We ran DFT-PBEsol on a neutral Au vacancy (site 1 of 2) in Au3Ag12In (P4/mmm) (32-atom cell) and found that its electronic density of states near the Fermi level (within about 0.4 eV) is 0.285 states/eV per atom. When an As_Te center in N2TeZr2 (P63/mmc) (1 in every 6 substituted) is calculated with r2SCAN+rVV10, the electronic density of states near the Fermi level (within about 0.4 eV) is 0.106 states/eV per atom. We ran DFT (LDA) on a Mo_V× center (next to 2 S and 4 Se) in MoS3SeV (Pmm2) (24-site supercell) and found that its electronic density of states near the Fermi level (within about 0.4 eV) is 0.494 states/eV per atom. We ran DFT (r2SCAN) on a W_Ta center (site 2 of 2) in HfSe8Ta2Zr (Cm) (1 in every 4 substituted) and found that its electronic density of states near the Fermi level (within about 0.4 eV) is 0.339 states/eV per atom. When a C_N center (site 8 of 8) in MoN8Ta2W5 (P1) (1 in every 16 substituted) is calculated with DFT (r2SCAN) (remark: doubtful: the cells may differ in a second way, such as a distortion that only some of them made, so their differences needn't come from the stated change), the electronic density of states near the Fermi level (within about 0.4 eV) is 0.405 states/eV per atom. We ran hybrid DFT (HSE06) on a neutral Al vacancy (next to 11 Al and 1 Cu) in CuAl7 (P1) (32-atom cell) and found that its electronic density of states near the Fermi level (within about 0.4 eV) is 0.294 states/eV per atom. We ran DFT-PBEsol on Ba3Ge2InZn (C2/c) and found that its electronic density of states near the Fermi level (within about 0.4 eV) is 0.623 states/eV per atom and its Ba3Zn2Ge2–Ba3In2Ge2 mixing energy (Immm endmembers as reference) is 3.877 meV atom⁻¹. When NbS2 (Cmcm) is calculated with r2SCAN+D3(BJ) (remark: doubtful: a missing or small moment may come from starting with too little spin, or none), the electronic density of states near the Fermi level (within about 0.4 eV) is 0.690 states/eV per atom. We ran DFT-PBEsol on a Sc_Zr center (site 1 of 3) in Co3HfZr2 (P-3m1) (1 in every 12 substituted) (remark: doubtful) and found that its electronic density of states near the Fermi level (within about 0.4 eV) is 0.956 states/eV per atom, its DOS spin polarization near EF is 1.42 %, its net spin magnetic moment per cell is 0.376 μ_B and its largest local spin magnetic moment μ_spin is 0.674 μ_B. We ran DFT (r2SCAN) on a V_Y× center in Fe4Si4Y3 (I-43m) (33-site supercell) and found that its electronic density of states near the Fermi level (within about 0.4 eV) is 0.851 states/eV per atom. When a Sr_La center (7-fold site) in La4Ni3Pb4 (R3) (1 in every 12 substituted) is calculated with optB88-vdW, the electronic density of states near the Fermi level (within about 0.4 eV) is 0.755 states/eV per atom. We ran r2SCAN-L on O12TaY6 (R-3) and found that its electronic density of states near the Fermi level (within about 0.4 eV) is 0.598 states/eV per atom.